Computed values

ordered Sc0.5In0.5N (P4/mmm) by PBEsol (remark: doubtful: it includes the strain energy of another functional's geometry) -> formation energy from the elements -0.90 eV per atom
Zr2GeSi3N8 (Pm) by MACE-MPA-0 (machine-learned potential) -> formation energy from the elements -0.92 eV per atom